Computed values

With DD-RSH-CAM, we obtain for a Gd-for-Al substitution in alpha-aluminum(III) oxide (remark: a charge may not be stable; the host's gap may be too wide; the carriers may be the host's own; 4f levels left out) a transition level above valence band (+1/0) of 1.80 eV and a transition level below conduction band (+1/0) of 8.18 eV.
With HSE06, we obtain for a Re-for-Mg substitution in rock salt magnesium monoxide (remark: spin-orbit coupling matters here, and is left out; less sure for a partly filled d or f shell; the carriers may be the host's own; a charge may not be stable; the host's gap may be too narrow) a transition level above valence band (+4/+3) of 0.32 eV and a transition level below conduction band (+4/+3) of 6.22 eV.
Calculations on a F-for-O substitution in cuprite red copper oxide with r2SCAN with HSE06 band edges (remark: spin-orbit coupling matters here, and is left out; may be too deep; a charge may not be stable; the carriers probably lie mostly on the host's atoms; this method missed its lab check) yield a transition level above valence band (+1/0) of 0.03 eV and a transition level below conduction band (+1/0) of 2.00 eV.
With HSE06, we obtain for a N interstitial in beta-trisilicon tetranitride (space group P6_3/m) (net spin 1 μB at charge 0 and 0 μB at charge -1, in a metastable form at charge -1) a transition level above valence band (0/-1) of 2.84 eV and a transition level below conduction band (0/-1) of 2.92 eV.
Calculations on a defect pair of a vacancy on the O sublattice and a Nb-for-Hf substitution in monoclinic hafnium(IV) oxide (space group P2_1/c) (on the O site with 4 Hf neighbours at a mean 2.20 Å, net spin 0 μB at charge +1 and 1 μB at charge 0) with DD-r2SCAN yield a transition level above valence band (+1/0) of 4.26 eV and a transition level below conduction band (+1/0) of 2.32 eV.
With DD-RSH-CAM, we obtain for a Ti-for-C substitution in 3C-carborundum (remark: less sure for a partly filled d or f shell; a lower state may be missing; this method missed its lab check) a transition level above valence band (+2/+1) of 1.82 eV, a transition level below conduction band (+2/+1) of 0.62 eV, a transition level above valence band (+1/0) of 2.24 eV and a transition level below conduction band (+1/0) of 0.21 eV. Experiment gives SiC (4H, P63mc) a defect level below the conduction band of 0.16 eV (for Ti, donor) and a defect level below the conduction band of 0.13 eV (for Ti, donor, shallower of two levels).
With r2SCAN+rVV10+SOC, we obtain for Cu adatom defect on a suspended 1T-SnS2 monolayer (remark: such values missed their lab check) a transition level above valence band (+2/+1) of -0.77 eV, a transition level below conduction band (+2/+1) of 2.73 eV, a transition level relative to the vacuum level (+2/+1) of -7.88 eV, a transition level above valence band (+1/0) of 1.22 eV, a transition level below conduction band (+1/0) of 0.74 eV and a transition level relative to the vacuum level (+1/0) of -5.89 eV.
With r2SCAN, we obtain for a defect pair of a vacancy on the Si sublattice and a vacancy on the O sublattice in zircon-type ZrSiO4 (in its lowest form at each charge) (remark: not checked against measurements) a transition level above valence band (-2/-3) of 4.84 eV, a pressure coefficient of the transition level's height above the valence band (-2/-3) of 17 meV/GPa and a pressure coefficient of the transition level's depth below the conduction band (-2/-3) of 11 meV/GPa.
Calculations on Mo_S–V_S complex with both defects in the same S plane of free-standing monolayer 2H-MoS2 with r2SCAN+rVV10 (remark: such values missed their lab check) yield a transition level above valence band (+1/0) of 0.33 eV, a transition level below conduction band (+1/0) of 1.44 eV, a transition level relative to the vacuum level (+1/0) of -5.83 eV, a transition level above valence band (0/-1) of 1.42 eV, a transition level below conduction band (0/-1) of 0.35 eV and a transition level relative to the vacuum level (0/-1) of -4.74 eV.
Calculations on a defect pair of a Sn-for-Si substitution and a Mg-for-Si substitution in low quartz (silicon(IV) oxide) (net spin 1 μB at charge +1 and 0 μB at charge 0) with HISS (remark: it has rearranged away from the named sites; the same atoms are lower as another defect; this method missed its lab check) yield a transition level above valence band (+1/0) of 2.18 eV and a transition level below conduction band (+1/0) of 6.79 eV.
Calculations on a B interstitial defect in rutile magnesium difluoride (space group P4_2/mnm) with r2SCAN with HSE06 band edges (remark: a lower state may be missing; the host's gap may be too narrow) yield a transition level above valence band (+1/0) of 7.27 eV, a transition level below conduction band (+1/0) of 2.20 eV, a transition level above valence band (0/-1) of 7.72 eV and a transition level below conduction band (0/-1) of 1.74 eV.
Calculations on Zn_W defect in a free-standing 2H-WS2 monolayer with r2SCAN+rVV10+SOC (remark: such values missed their lab check) yield a transition level above valence band (+1/0) of -0.08 eV, a transition level below conduction band (+1/0) of 1.79 eV, a transition level relative to the vacuum level (+1/0) of -5.80 eV, a transition level above valence band (0/-1) of 0.89 eV, a transition level below conduction band (0/-1) of 0.82 eV and a transition level relative to the vacuum level (0/-1) of -4.83 eV.
Calculations on Cr interstitial inside the layer of free-standing monolayer 2H-MoTe2 with dielectric-dependent range-separated hybrid r2SCAN (remark: such values missed their lab check) yield a transition level above valence band (+2/+1) of -0.04 eV, a transition level below conduction band (+2/+1) of 1.94 eV, a transition level relative to the vacuum level (+2/+1) of -5.44 eV, a transition level above valence band (+1/0) of 0.68 eV, a transition level below conduction band (+1/0) of 1.23 eV and a transition level relative to the vacuum level (+1/0) of -4.72 eV.
Calculations on interstitial C in wurtzite AlN (space group P63mc) (net spin 0 μB at charge +4 and 1 μB at charge +3) with DD-r2SCAN (remark: one charge is never the lowest (negative U); the same atoms are lower as another defect; an unsure charge correction) yield a transition level above valence band (+4/+3) of 1.62 eV and a transition level below conduction band (+4/+3) of 5.03 eV.
With r2SCAN, we obtain for B on Ga's site next to interstitial F in wurtzite GaN (space group P63mc) (in its lowest form at each charge) (remark: not checked against measurements) a transition level above valence band (0/-1) of 1.42 eV, a pressure coefficient of the transition level's height above the valence band (0/-1) of 9 meV/GPa and a pressure coefficient of the transition level's depth below the conduction band (0/-1) of 27 meV/GPa.
Calculations on the C adatom defect in free-standing monolayer h-BN with r2SCAN+rVV10 (remark: such values missed their lab check) yield a transition level above valence band (+1/0) of 0.22 eV, a transition level relative to the vacuum level (+1/0) of -5.82 eV, a transition level above valence band (0/-1) of 2.89 eV, a transition level relative to the vacuum level (0/-1) of -3.15 eV, a transition level above valence band (-1/-2) of 5.15 eV and a transition level relative to the vacuum level (-1/-2) of -0.89 eV.
With HSE06, we obtain for substitutional defect Os_Pt in an unsupported 1T-PtSe2 sheet one monolayer thick (remark: a charge is only barely stable; such values missed their lab check) a transition level above valence band (+1/0) of 0.06 eV, a transition level below conduction band (+1/0) of 1.92 eV and a transition level relative to the vacuum level (+1/0) of -6.08 eV.
With DD-RSH-CAM, we obtain for a W interstitial defect in ordered Hf0.5Zr0.5O2 (space group Cmmm) (remark: a lower state may be missing; spin-orbit coupling matters here, and is left out; less sure for a partly filled d or f shell; this method missed its lab check) a transition level above valence band (+2/+1) of 4.68 eV, a transition level below conduction band (+2/+1) of 1.77 eV, a transition level above valence band (+1/0) of 5.01 eV, a transition level below conduction band (+1/0) of 1.44 eV, a transition level above valence band (0/-2) of 5.65 eV and a transition level below conduction band (0/-2) of 0.80 eV.
Calculations on a vacancy of Si in free-standing monolayer MoSi2N4 with r2SCAN+rVV10+SOC (remark: such values missed their lab check) yield a transition level above valence band (0/-1) of 0.17 eV, a transition level below conduction band (0/-1) of 1.73 eV and a transition level relative to the vacuum level (0/-1) of -5.30 eV.
With HSE06, we obtain for a Mg-for-Al substitution in ordered Ga0.125Al0.875N (space group Cm) (an ordered alloy, on the 2a site with 4 N neighbours at a mean 1.90 Å) (remark: the host's gap may be too narrow; not checked against measurements) a transition level above valence band (0/-1) of 0.61 eV and a transition level below conduction band (0/-1) of 4.62 eV.
Calculations on interstitial Se inside the layer in free-standing monolayer WSSe (Janus 2H) with r2SCAN+rVV10+SOC (remark: the same atoms are lower as another defect; such values missed their lab check) yield a transition level above valence band (+2/+1) of -0.45 eV, a transition level below conduction band (+2/+1) of 2.03 eV, a transition level relative to the vacuum level (+2/+1) of -5.88 eV, a transition level above valence band (+1/0) of 0.11 eV, a transition level below conduction band (+1/0) of 1.47 eV and a transition level relative to the vacuum level (+1/0) of -5.32 eV.
Calculations on an extra Cu atom in amorphous Si2N2O (mean over cells' lowest sites) with r2SCAN+rVV10 on r2SCAN geometries (remark: not checked against measurements; a learned potential made the glass; the guest binds to a flaw of the glass in some cells; inside a band) yield a transition level above valence band (+2/+1) of -0.61 eV.
With HSE06, we obtain for La on Ta's site in Ta3N5 (space group Cmcm) (on the 8f site with 6 N neighbours at a mean 2.09 Å) (remark: less sure for a partly filled d or f shell) a transition level above valence band (+4/0) of 0.70 eV, a transition level below conduction band (+4/0) of 1.57 eV, a transition level above valence band (0/-2) of 1.42 eV and a transition level below conduction band (0/-2) of 0.85 eV.
Calculations on a Ta interstitial defect in yttrium aluminum garnet (Y3Al5O12) with G₀W₀@r2SCAN + r2SCAN relaxation energies (remark: a lower state may be missing; spin-orbit coupling matters here, and is left out; less sure for a partly filled d or f shell; an unsure finite-size correction; the host's gap may be too narrow; not converged with the cell's size; not checked against measurements) yield a transition level above valence band (+5/+4) of 3.37 eV, a transition level above valence band (+4/+3) of 4.38 eV and a transition level above valence band (+3/+2) of 5.04 eV.